Calculated properties

compound	space group	functional	result
BaBiPZn2	F222	PBEsol	volume 23.6 Å³ per atom
CsMgSb	P4/nmm	PBEsol	lowest optical phonon at the zone centre (negative if imaginary) 52.22 cm⁻¹